DFT results

Calculations on AgCr4MnSe8 [F-43m, No. 216] (-1.6% (001) biaxial strain) with HSE06 yield a magnetic moment per atom of 1.14 μB per atom.
Calculations on HfAgZn2 [Fm-3m] with PET-OMat-S (machine-learned potential) (remark: without LO-TO splitting) yield a highest Γ-point phonon frequency of 175 cm^-1.
With HISS, we obtain for ZrC12 [Fm-3m, No. 225] (in the ZrB12 lattice) a density of electronic states g(E) within roughly 0.4 eV on either side of the Fermi level of 0.327 states/eV per atom.
With LDA, we obtain for Xe [P6_3/mmc, No. 194] (at 3 GPa) (remark: without LO-TO splitting) a highest Γ-point phonon frequency of 94 cm^-1.
With PBEsol, we obtain for Ruddlesden-Popper Sr2TiO4 [I4/mmm] (+3% uniaxial strain along [110]) an average lateral strain of -0.699 %.
Calculations on In3B2SbAs4 [Imm2] (-3.6% uniaxial strain along [100]) with PET-OMAD-S (machine-learned potential) yield a strain-induced change in total energy of 6.699 meV per atom and a uniaxial stress (tension positive) of -2.512 GPa.
With GLLB-SC, we obtain for Pb2Mg2SSe3 [P4mm, No. 99] (+3% biaxial strain in (110), no Poisson relaxation) (remark: doubtful) an effective mass of electrons of 0.43 m_e.
Calculations on MgZn2HgTe4 [I-4, No. 82] with HSE06 yield a theoretical Eg^dir of 1.699 eV.
Calculations on SrMg5Bi4 [P-3m1, No. 164] with HSE06 yield a theoretical electronic band gap of 0.61 eV.
With optPBE-vdW, we obtain for GdMn2Si2 [I4/mmm, No. 139] (+0.8% (001) biaxial strain) an average volume per atom of 16.1 Å³/atom.
Calculations on RbAuF6 [R-3, No. 148] with PBEsol yield a lowest zone-center optical phonon frequency (negative if imaginary) of 62.75 cm^-1, a direction-averaged optical dielectric constant of 2.537, a mean long-wavelength refractive index of 1.593 and a birefringence (ne − no) of 0.033.
With r2SCAN+D3(BJ), we obtain for Al2NP [R3m, No. 160] (-0.8% (10-10) biaxial strain) a strain-induced change in total energy of 1.697 meV per atom and a mean in-plane stress (negative in compression) of -2.258 GPa.
With r²SCAN, we obtain for HfCrNi6 [Pmm2, No. 25] (in the TaCrNi6 lattice) a density of electronic states g(E) within roughly 0.4 eV on either side of the Fermi level of 0.985 states/eV per atom and a maximum atom-resolved spin moment of 2.562 Bohr magnetons.
With r²SCAN, we obtain for CeAu2P2 [I4/mmm, No. 139] an E_form of -0.55 eV/atom.
Calculations on Ta2Ru2SiGe [Pm, No. 6] with HSE06 yield an average volume per atom of 15.0 Å³/atom.
With MS-B86bl, we obtain for Ca2TaCo4Si3 [P-4m2, No. 115] a density of electronic states g(E) within roughly 0.2 eV on either side of the Fermi level of 0.679 states/eV per atom.